Calculations on MnFeSe2F2 (space group Pm) with SevenNet-l3i5 (machine-learned potential) (remark: doubtful: it includes the strain energy of another functional's geometry) yield a mixing energy relative to MnSeF and FeSeF in the P3m1 structure of 0.685 meV/atom.